Simulation summary

We ran DFT (r2SCAN) on Cu2MnGeS4 (I-42m) and found that its maximum phonon wavenumber is 386 cm⁻¹, its highest long-wavelength LO phonon frequency ωLO is 380 cm⁻¹, its average phonon frequency is 209 cm⁻¹, its Debye temperature θD from the average phonon frequency is 401 K, its width of the largest phonon bandgap is 65 cm⁻¹ and its ZPVE is 38.8 meV/atom.
When Nb2Ni (I4/mcm, tetragonal) is calculated with DFT (r2SCAN), the plasma energy ħω_p along a is 3.7 eV and the plasma energy along the c axis is 4.3 eV.
We ran DFT (r2SCAN) on WP2 (Cmc21) and found that its DOS at EF with SOC is 0.18 per eV per atom and its cohesive energy per atom with spin-orbit coupling (SOC) is 5.17 eV atom⁻¹.
We ran r2SCAN + SOC on ZrP2 (Pnma, orthorhombic) (remark: The undoped crystal's own electrons and holes change the coefficient by 10 μV/K or more up to 10²¹ per cm³ at 300 K, up to 10²¹ at 600 K and up to 10²¹ at 900 K, and the second set's often at heavier doping and lower temperature too. Those values, of which some even have their sign reversed, hang on the overlap, and on giving electrons and holes the same relaxation time. r2SCAN can close a real gap. HSE06 gives these bands no gap) and found that its Seebeck coefficient along a at zero doping and T = 300 K is -18 μV K⁻¹, its Seebeck coefficient along a at zero doping and T = 600 K is -34 μV K⁻¹, its Seebeck coefficient along a at zero doping and T = 900 K is -45 μV K⁻¹, its thermopower S (undoped, b direction, 300 K) is 19 μV K⁻¹, its thermopower S (undoped, b direction, 600 K) is 24 μV K⁻¹ and its thermopower S (undoped, b direction, 900 K) is 21 μV K⁻¹.